{"compound": "(111)-oriented silicon in which every top surface atom carries one H atom", "system": "etch step (*Si)3Si(OH) + H2O(g) + H2O(g) → (*Si)2Si(OH)2 + *SiH + H2O(g) (H2O breaking the Si-Si back bond, with a second H2O as the proton's relay), simulation cell of 1.15 nm²", "method": "transition-state theory on rev-vdW-DF2//r²SCAN+rVV10", "remark": "r2SCAN+rVV10 missed its lab check on barriers", "log10 of the forward rate constant (s⁻¹) at 25 °C, starting from the adsorbed reactant": -26.8, "log10 of the forward rate constant (s⁻¹) at 250 °C, starting from the adsorbed reactant": -10.8, "log10 of the forward rate constant (s⁻¹) at 600 °C, starting from the adsorbed reactant": -2.3}